DFT results

barium fluoride (BaF2) [Cmc21, No. 36] by r²SCAN+rVV10 => total magnetic moment per atom 0.00 Bohr magnetons per atom
intermetallic Nb2Ni3CdSn3 [I-4m2, No. 119] by PBEsol+Gutzwiller => Gutzwiller mass enhancement m*/m 1.05, Sommerfeld constant per mole of formula units from the Gutzwiller method 5.8 mJ/(mol K²), single-axis root-mean-square local moment of the most magnetic atom in the Gutzwiller approximation 1.69 μB
Ba3Si2As4 [C2/c, No. 15] by r²SCAN+rVV10 => total magnetic moment per atom 0.00 Bohr magnetons per atom
barium manganese palladium antimonide (Ba2Mn2PdSb4) [P4mm, No. 99] by r²SCAN => density 6.41 g cm⁻³, cohesive energy 3.54 eV atom⁻¹, electronic density of states at the Fermi level N(EF) 0.351 per eV per atom